Calculated properties

the AcPb$_{3}$(110) surface (Pm$\bar{3}$m) was studied in r²SCAN, where its work function equals 3.5 eV.
The (100) surface of WMoO2S2 (Pmc21) was studied in r2SCAN+rVV10, where its work function equals 5.6 eV.
The (10-14) surface of TaNbN3 (R-3) was studied in r²SCAN, where its work function equals 4.6 eV.
The (11-21) surface of HgGa2 (P-3m1) was studied in r2SCAN+rVV10, where its work function equals 4.3 eV.
Within r²SCAN, the CoCu$_{2}$Ga$_{2}$(112) surface (I4/mmm) is found to have a work function of 4.6 eV.
the Fe$_{3}$Ni(210) surface (Pm$\bar{3}$n) was studied in r²SCAN, where its work function equals 4.4 eV.
Within r2SCAN+rVV10, the (010) surface of Cu3GeS4 (Pmn21) is found to have a work function of 5.7 eV.
Within GGA-PBEsol, the hexagonal WC(11$\bar{2}$0) surface (P$\bar{6}$m2) is found to have a work function of 4.7 eV. In the lab, WC (P-6m2) shows a work function of 3.6 eV (Richardson value, A = 2.7 A/cm2K2, thermionic emission).
the ZrRuSi$_{2}$(010) surface (Cmcm) was studied in r²SCAN, where its work function equals 4.5 eV.
the Y$_{4}$ZrRuRhN(30$\bar{1}$) surface (C2) was studied in r²SCAN, where its work function equals 3.1 eV.
The (110) surface of AuZn2 (I4/mmm) was studied in r²SCAN, where its work function equals 4.6 eV.
Within r²SCAN, the NiAlGe(110) surface (F$\bar{4}$3m) (NM calculation) is found to have a work function of 4.7 eV.